[vdW-DF3-opt2] Y2PtAs2, (11-20) film, ca. 8 Å thick, in the ordered crystal's own setting, outermost Pt sites occupied by Ag: work function = 3.87 eV
[DFT (LDA)] FrPbCO3F (P-6m2) (remark: doubtful): hole mass (harmonic mean over directions) = 0.961 m_e
[HSE12s] (100)-oriented Fe3Pt4Ni2 surface (C2/m), 7.8 Å slab: calculated band gap = 0.00 eV
[r2SCAN+D3(BJ)] BaAg3Sn (I4mm), Cd substituting for Ag (5-fold site), 1 out of 15 (remark: doubtful: the average over energy may be far from the value at the Fermi level itself, and can even change the other way): density of states within about 0.4 eV of the Fermi level = 0.384 states/eV per atom
[r2SCAN+D3(BJ)] vanadium pentoxide (P2_1/c): calculated band gap = 2.45 eV; vs observed: V2O5 (Pmmn): band gap = 2.2 eV
[hybrid DFT (HSE06)] SrPd2Bi2 (P-1), Ge substituting for Bi (5-fold site), 1 in 12: substitution energy = -0.17 eV
[DFT (PBEsol)] (10-10)-oriented Fe6Ge2P surface (P-62m), 16.4 Å slab: density of states within about 0.2 eV of the Fermi level = 0.798 states/eV per atom, spin polarisation near the Fermi level = -63.45 %, largest spin moment on one atom = 2.471 μB
[PBEsol+DMFT] CuMnGaSe3 (P1): largest lasting moment of a d shell in the paramagnet = 4.765 μB, largest instantaneous moment of a d shell = 4.790 μB
[DFT (r2SCAN)] Ti3Se4 (P6_3/m), Ag substituting for Ti, 1 out of 12 (remark: doubtful: the average over energy may be far from the value at the Fermi level itself, and can even change the other way): density of states within about 0.4 eV of the Fermi level = 0.638 states/eV per atom
[DFT (r2SCAN)] Mn2CrGeS6 (R3), neutral Cu interstitial, 30 atoms per supercell: largest shift of a host atom = 0.168 Å
[hybrid DFT (HSE06)] (010)-oriented MgHg4SeTe4 surface (Imm2), 4.6 Å slab: calculated smallest direct gap = 1.768 eV
[hybrid DFT (HSE06)] Ca2ZnSn (P4/mmm): density of states within about 0.4 eV of the Fermi level = 0.344 states/eV per atom
[MACE-MPA-0 (machine-learned potential)] Y6RuI10 (P-1), neutral interstitial I, 34-atom host supercell, chemical potentials taken from the elemental phases: formation energy = -0.60 eV
[DFT (r2SCAN)] (11-20)-oriented BaSrF2 surface (R-3m), 11.0 Å slab: density of states within about 0.2 eV of the Fermi level = 0.280 states/eV per atom
[r2SCAN+D3(BJ)] TiSnSe4 (P2/c), sheet, 1-layer: cleavage energy = 0.34 J/m2
[hybrid DFT (HSE06)] (110)-oriented LiPdH surface (P4/mmm), 9.7 Å slab: work function = 2.99 eV
[DFT (PBEsol)] NbSe5, Br substituting for Se (next to 1 Nb and 2 Se) in a sheet, 1 out of 30: work function = 4.26 eV
[hybrid DFT (HSE06)] (11-20)-oriented lutetium(III) telluride surface (R-3), 3.7 Å slab: electron affinity = 3.62 eV
[r2SCAN+rVV10] (110)-oriented ZrNi5Al4 surface (P4/mmm), 4.1 Å slab: surface energy = 1.88 J/m2
[hybrid DFT (HSE06)] MgScNO (P4/mmm), neutral O vacancy, 32-atom host supercell, chemical potentials taken from the elemental phases (remark: doubtful: it includes the strain energy of another functional's geometry): formation energy = 6.66 eV
[r2SCAN+SOC] Rh3Pt (P63/mmc), (0001) surface, 8.8 Å film: density of states within about 0.2 eV of the Fermi level = 1.932 states/eV per atom
[hybrid DFT (HSE06)] (10-10)-oriented CoPt surface (P-3m1), 9.2 Å slab: calculated band gap = 0.00 eV; vs observed: bulk CoPt (P4/mmm): band gap = 0 eV (metallic, no gap)
[DFT (r2SCAN)] (110)-oriented Sc4AgZn5 surface (P4/mmm), 6.9 Å slab: surface energy = 1.31 J/m2
[DFT (r2SCAN)] In6NPAs4 (Pm), Se substituting for As (site 2 of 4), 1 out of 8: substitution energy = -0.37 eV
[HSE03+SOC] ZrCuAl (P31m): density of states within about 0.4 eV of the Fermi level = 0.367 states/eV per atom
[hybrid DFT (HSE06)] B5PAs3Sb (R3m), neutral Li interstitial, 40-atom cell: calculated widest gap near the Fermi level = 1.228 eV, calculated gap between filled and empty levels = 0.000 eV
[r2SCAN+rVV10] L12 trinickel silicide, Be substituting for Si, 1 out of 8: density of states within about 0.4 eV of the Fermi level = 0.701 states/eV per atom
[HSE06@PBE] Sb4SSeTe4 (Cm), sheet, 2 layers (remark: doubtful): electron affinity = 3.89 eV
[hybrid DFT (HSE06)] karrooite (magnesium dititanate), Si substituting for O (next to 2 Mg and 2 Ti), 1 out of 30: calculated widest gap near the Fermi level = 2.379 eV, calculated gap between filled and empty levels = 1.349 eV, net spin moment of the cell = 2 μB, largest spin moment on one atom = 0.745 μB; vs observed: undoped MgTi2O5 (Cmcm): band gap = 3.6 eV (298 K)
[DFT (LDA)] Sn6GeSi3 (P1), neutral Si-on-Sn antisite defect (site 4 of 6), 30-atom host supercell, chemical potentials taken from the elemental phases (remark: doubtful: it includes the strain energy of another functional's geometry): formation energy = 0.12 eV
[DFT (r2SCAN)] Ba2ZnGa3Al4 (P-4m2), neutral Al vacancy (site 2 of 3), 30-atom host supercell, chemical potentials taken from the elemental phases: formation energy = 1.02 eV
[DFT (r2SCAN)] MgV2O4 (I4_1/amd), Sb substituting for vanadium, 1 out of 8 (remark: doubtful: the reference from which the result counts may be unsound): substitution energy = 4.59 eV